Calculations on ScTiB4 (P6/mmm) with r²SCAN+rVV10 yield a principal plasma energy ratio ħω_p,mid/ħω_p,max of 1, a fraction of incident solar radiation absorbed by a flat surface of 49 %, a daylight transmittance at a film thickness of 10 nm of 27 %, a LSPR quality factor −ε′/ε″ (λ = 633 nm) of 0.00, a 633 nm reflectivity of 44 % and a reflectance difference between polarizations at 633 nm of 5 points. With r²SCAN+rVV10, we obtain for Ni₈Ge₂B₃ (Pmmn, No. 59) a principal plasma energy ratio ħω_p,mid/ħω_p,max of 0.91, a fraction of incident solar radiation absorbed by a flat surface of 43 %, a daylight transmittance at a film thickness of 10 nm of 21 %, a LSPR quality factor −ε′/ε″ (λ = 633 nm) of 0.08, a 633 nm reflectivity of 59 % and a reflectance difference between polarizations at 633 nm of 4 points.